compound  symmetry  system  method  remark  result  lab value
tetragonal Sc2HfIn3  P4/mmm, no. 123  neutral Sc vacancy (V(Sc)), 24-atom host supercell  HSE06  -  density of states within about 0.4 eV of the Fermi energy 0.536 states/eV per atom  -
hexagonal CaZnOS  P63mc, no. 186  (11-20) surface, 5.6 Å thick  PBEsol  -  conduction band minimum below the vacuum level 2.46 eV  -
chalcopyrite-type CuPN2  -  Mo on the P site (Mo(P)), with 6.25% molybdenum  r2SCAN  -  cell spin magnetic moment 1 μB  -
tetragonal Cs2MoOBr5  I4mm, no. 107  S on the O site (S(O)), sublattice concentration 1/4  r2SCAN  -  cell spin magnetic moment 4 μB; highest spin magnetic moment among all atomic sites 0.787 μB  -
tetragonal BeHg3S4  I-42m, no. 121  (100) surface, 5.6 Å thick  PBEsol  -  E_surf 0.65 J/m^2  -
cubic Fr2KAgF6  Fm-3m, no. 225  neutral Li interstitial (Li(i)), 30-atom host supercell  r2SCAN  doubtful: the average over energy may be far from the value at the Fermi level itself, and can even change the other way  density of states within about 0.4 eV of the Fermi energy 0.392 states/eV per atom  -
rhombohedral Al4Zr2C5  R-3m, no. 166  Fe on the Al site (Fe(Al)) (site 2 of 2), sublattice concentration 1/12  r2SCAN  -  a-axis lattice constant 3.339 Å; lattice constant c 40.65 Å; average distance from the dopant site to its 4 nearest neighbors 1.936 Å; relative variation of the volume per atom -1.133 %  -
cubic MnAl  Pm-3m, no. 221  Be on the Al site (Be(Al)), sublattice concentration 1/16  r²SCAN+rVV10  -  substitution energy 0.60 eV  -
chalcopyrite CdGeP2  I-42d  As substituting for Ge, 1 in 8  HSE06  -  theoretical widest DOS gap near the Fermi level E_F 1.019 eV; theoretical energy gap between occupied and unoccupied states 0.000 eV  undoped CdGeP2 (I-42d): band gap = 1.8 eV
monoclinic Cd2ZnTe3  Cc, no. 9  (010) surface, 13.5 Å thick  vdW-DF2  doubtful: it includes the strain energy of another functional's geometry  E_surf 0.26 J/m^2  -
trigonal Ta3TiC2Sn2  P3m1, no. 156  (11-20) surface, 6.4 Å thick  HSEsol+SOC  -  theoretical band gap E_g 0.00 eV  -
orthorhombic NbV2W9  Immm, no. 71  -  PBEsol  -  Debye temperature Θ_D from the average sound velocity 373.9 K  -
orthorhombic Sr2Au3Bi  Fmmm, no. 69  neutral Au vacancy (V(Au)) (site 2 of 2), 36-atom host supercell  HSE06  -  density of states within about 0.4 eV of the Fermi energy 0.228 states/eV per atom  -
rhombohedral La6IrO12  R-3, no. 148  neutral O vacancy (V(O)) (next to 4 La), 38-atom host supercell  r2SCAN  -  cell spin magnetic moment 4 μB; highest spin magnetic moment among all atomic sites 1.017 μB  -
monoclinic CaSn2Ge2O9  C2, no. 5  -  HSE06  -  formation enthalpy -1.84 eV/atom  -
orthorhombic BaNiGe  Cmce, no. 64  (001) surface, 7.7 Å thick  optPBE-vdW  -  density of states within about 0.2 eV of the Fermi energy 0.846 states/eV per atom  -
monoclinic Li3H3N2  Pm, no. 6  O on the N site (O(N)) (4-fold site), sublattice concentration 1/8  HSE06  doubtful: it includes the strain energy of another functional's geometry  substitution energy -0.09 eV  -
monoclinic AuPO4  C2/c, no. 15  -  N12  doubtful: it relaxed to a cell whose proportions differ from the given one's by over 8%  atomic volume 14.9 Å³/atom  -
Rb2KAs  P63/mmc  (11-20) surface, 14.6 Å film  HSE06  -  E_surf 0.26 J/m^2  -
monoclinic HfZr6Ti5Fe2Se4  Cm, no. 8  -  r²SCAN+rVV10  -  density of states within about 0.4 eV of the Fermi energy 0.713 states/eV per atom; E_mix (ref. Hf3Zr3FeSe2 and Zr3Ti3FeSe2, both P31m) 13.70 meV atom⁻¹  -
orthorhombic Sc5As2Se2  Cmce, no. 64  vanadium on the Sc site (next to 4 As and 2 Se), sublattice concentration 1/20  PBEsol  -  density of states within about 0.4 eV of the Fermi energy 0.701 states/eV per atom  -
rhombohedral Cs2K2HgAs2  R-3m, no. 166  neutral K vacancy (V(K)), 28-atom host supercell  r2SCAN  -  mean outward NN displacement Δr around the defect -0.046 Å; maximum atomic displacement in the host lattice 0.307 Å  -
rhombohedral CoCu6Al  R-3m, no. 166  (11-20) surface, 4.0 Å thick  PBEsol  -  net spin moment 0.19 μ_B/atom  -
rhombohedral Mg2CdZn4O7  R3m, no. 160  neutral O vacancy (V(O)) (site 2 of 7), 42-atom host supercell  HSE06  -  mean outward NN displacement Δr around the defect -0.143 Å; maximum atomic displacement in the host lattice 0.238 Å  -
cubic MgMnCr4Se8  F-43m, no. 216  neutral Mg interstitial (Mg(i)), 28-atom cell, μ_i = μ_i(pure element)  SCAN  doubtful: it includes the strain energy of another functional's geometry  E_f 0.51 eV  -
BaSrAg2Zn2  P-3m1  (11-20) surface, 9.2 Å film  r2SCAN  doubtful  density of states within about 0.2 eV of the Fermi energy 0.500 states/eV per atom  -
monoclinic In2Al5P2As5  Cm, no. 8  neutral As vacancy (V(As)) (site 4 of 5), 42-atom host supercell  r2SCAN  -  mean outward NN displacement Δr around the defect -0.196 Å; maximum atomic displacement in the host lattice 0.422 Å  -
tetragonal La2Cu3PtGe4  P-4m2, no. 115  neutral La vacancy (V(La)), 30-atom host supercell  r²SCAN+D3(BJ)  -  density of states within about 0.4 eV of the Fermi energy 0.452 states/eV per atom  -
orthorhombic Pd4Te  Fdd2, no. 43  (100) surface, 9.6 Å thick  r2SCAN  -  density of states within about 0.2 eV of the Fermi energy 0.709 states/eV per atom  -
monoclinic Ge5Si  P21, no. 4  (001) surface, 11.8 Å thick hydrogen-passivated film  HSE12  -  ionization potential 5.26 eV  -
orthorhombic CsRbMgSn  Amm2, no. 38  neutral Mg vacancy (V(Mg)), 32-atom cell, μ_i = μ_i(pure element)  LDA  doubtful: it includes the strain energy of another functional's geometry  E_f 1.58 eV  -
tetragonal Rb2TeAt6  I4/m, no. 87  -  PBEsol  -  B_0 14 GPa  -